Calculated properties

| Compound | Symmetry | System | Theory | Result |
|---|---|---|---|---|
| BiInSe3 | - | sheet | DFT-LDA | lattice constant a 3.984 Å; lattice constant b 6.926 Å; mean distance to the nearest neighbour 2.742 Å; height between the outermost atoms 6.749 Å |
| ordered Hf0.4Zr0.6C | No. 166 | uniaxial strain ε = -1.5% along [1-100] | GGA-PBEsol | lattice constant a 3.250 Å; lattice constant c 40.37 Å; density 9.234 g/cm³; mean distance to the nearest neighbour 2.300 Å; shortest distance from C to its first shell of neighbours 2.291 Å; longest distance from C to its first shell of neighbours 2.332 Å |